| Crystal | Space group | Case | Method | Remark | Result |
|---|---|---|---|---|---|
| In2Al3N5 | R3m | neutral N vacancy (site 4 of 5), 40-atom cell, from the pure elements | GGA-PBEsol | - | E$_{f}$ 3.96 eV |
| SrPt$_{2}$Si (strontium platinum silicide) | P3$_{2}$12, trigonal | Ca dopant on a Sr site (Ca$_{\mathrm{Sr}}$), site fraction 1/9 | r²SCAN | - | D(E) averaged from about 0.4 eV below to about 0.4 eV above E$_{F}$ 0.359 states/eV per atom |
| Sc$_{2}$SnN (scandium tin nitride) | P6$_{3}$/mmc, hexagonal | (11$\bar{2}$0)-oriented surface, 8.2 Å slab | r2SCAN+SOC | - | surface energy 1.51 J m-2 |
| Cs$_{2}$AgFeCl$_{6}$ (cesium silver iron chloride) | Fm$\bar{3}$m, cubic | (1 1 0)-oriented surface, 14.3 Å slab | GGA-PBEsol | not the ground state | surface energy 0.20 J m-2 |
| Sr$_{3}$RhIn$_{3}$Sn$_{2}$ intermetallic | P$\bar{6}$2m, hexagonal | (10$\bar{1}$0)-oriented surface, 20.0 Å slab | HSE | doubtful: it includes the strain energy of another functional's geometry | surface energy 0.67 J m-2 |
| TiCr2TeS5 | Cm | - | r2SCAN+rVV10 | - | net magnetic moment μ 0.54 μB per atom |
| HfTiNi$_{2}$ intermetallic | P2$_{1}$/m, monoclinic | (0 1 0)-oriented surface, 5.9 Å slab | r2SCAN+rVV10 | - | surface energy 2.58 J m-2 |
| CdHg$_{5}$Te$_{6}$ (cadmium mercury telluride) | P3m1, trigonal | neutral Te vacancy (V$_{\mathrm{Te}}$) (site 5 of 6), 36 atoms per supercell | r²SCAN | - | average outward displacement of the defect's nearest neighbors -0.134 Å; max. displacement of host atoms 2.422 Å |
| VMoRu | P4/nmm | (100) surface, 7.5 Å film | HSE | - | calculated bandgap energy 0.00 eV |
| Ca$_{2}$Ru$_{3}$CoB$_{4}$ (calcium ruthenium cobalt boride) | P$\bar{4}$m2, tetragonal | C dopant on a B site (C$_{\mathrm{B}}$) (next to 4 Ru), site fraction 1/16 | r2SCAN+rVV10 | - | energy of substitution 0.75 eV |
| TeSe$_{2}$ | R$\bar{3}$m, rhombohedral | 2D sheet, layer count 2 | HSE06+D3 | - | energy of cleavage 0.23 J m-2 |
| VRuAg$_{2}$ intermetallic | P4/nmm, tetragonal | (1 0 0)-oriented surface, 8.8 Å slab | SCAN+rVV10 | doubtful: it includes the strain energy of another functional's geometry | surface energy 2.13 J m-2 |
| Ge$_{2}$Si$_{5}$C | Amm2, orthorhombic | neutral Si vacancy (V$_{\mathrm{Si}}$) (site 3 of 4), 32 atoms per supercell | r²SCAN | - | D(E) averaged from about 0.4 eV below to about 0.4 eV above E$_{F}$ 0.146 states/eV per atom |
| InS | Pnnm | Si substituting for S, 1 in 16 | r²SCAN | - | a-axis length 4.988 Å; b 10.52 Å; unit-cell parameter c 3.971 Å; mean dopant–neighbour distance over the 3 closest atoms 2.437 Å; change in cell volume per atom 4.881 % |
| Sc$_{4}$TiSb$_{5}$ (scandium titanium antimonide) | - | film with its surfaces parallel to the (001) planes, approximately 14 Å thick, {100} in cubic notation, with yttrium replacing the outermost scandium | HSE | - | D(E) averaged from about 0.2 eV below to about 0.2 eV above E$_{F}$ 0.226 states/eV per atom |
| CsK$_{2}$Br$_{3}$ (cesium potassium bromide) | Immm, orthorhombic | (0 1 0)-oriented surface, 10.3 Å slab | HSE | - | surface energy 0.08 J m-2 |